Calculated properties

formula & symmetry & system & method & remark & isotropic component of the germanium-73 hyperfine tensor [MHz] & b(⁷³Ge) (hyperfine tensor with A∥ = a + 2b) [MHz] \\
\hline
rutile GeO₂ & No. 136 & yttrium replacing germanium, charge 0, spin 1/2, about Cs symmetry, nucleus: Ge with 6 O at 1.83 to 1.96 Å, 1.96 Å from the atom with the most spin & DD-PBE0 on HSE06 geometries & the isotropic part lacks core polarization & 6.49 & 0.17 \\
Ge & - & cobalt substitutional, at the measured lattice, charge -2, spin 3/2, about Td symmetry, nucleus: Ge with 4 Ge at 2.44 to 2.45 Å, 6.18 Å from the atom with the most spin, mean of 12 alike & DD-PBE0 on HSE06 geometries & the isotropic part lacks core polarization & -3.95 & -0.26 \\